Formula  System  Method  Remark  Ru 3d5/2 chemical shift referenced to the substrate's own Ru 3d5/2 line [eV]  Ru 3d5/2 BE shift from the substrate line (initial-state part only) [eV]  Ru 3d5/2 final-state shift vs. the substrate line [eV]
bare RuAl(110)  surface Ru atom (bonded to 2 H, 6 Al and 4 Ru, and to B of the adsorbate; 0.3 Å above the adsorbate-free surface's top heavy atom) beside intact adsorbed B2H6, coverage 1.00 per nm²  r2SCAN ΔSCF on r2SCAN+rVV10 geometries  its lab check passed, but had no case like this; at best metastable, as a reacted form is lower  0.46  0.60  -0.14